DFT results

When AuGa₃O₆ (P4/mbm) is calculated with r2SCAN, the magnetic moment is 0.00 μB/atom. We ran r2SCAN+U+rVV10 on Tl₃MnO₄ (P6₃) and found that its magnetic moment is 0.25 μB/atom. When La2BeGeSiB (P63mc) is calculated with PBEsol, the magnetic moment is 0.00 μB/atom. We ran r2SCAN on Zr2FeRh (Fm-3m) and found that its magnetic moment is 0.27 μB/atom. When MoOs₈Ir (Amm2) is calculated with r2SCAN, the magnetic moment is 0.00 μB/atom. We ran r2SCAN on MnFeSb (P6₃mc) and found that its magnetic moment is 0.00 μB/atom. When O1-cobalt dioxide is calculated with r2SCAN+U, the magnetic moment is 0.00 μB/atom. When TiCO3 (C2/m) is calculated with r2SCAN+U+rVV10, the magnetic moment is 0.00 μB/atom. When Ba₃SrO₃ (Pmmn) is calculated with r2SCAN, the magnetic moment is 0.00 μB/atom. When Li₇Nb₂O₉ (P1̄) is calculated with r2SCAN (remark: the magnetic order is undecided), the magnetic moment is 0.06 μB/atom. We ran r2SCAN on V₈Cr₄Ni₃Si (Cmmm) and found that its magnetic moment is 0.00 μB/atom. We ran r2SCAN on Ta3Ge (P42/n) and found that its magnetic moment is 0.00 μB/atom.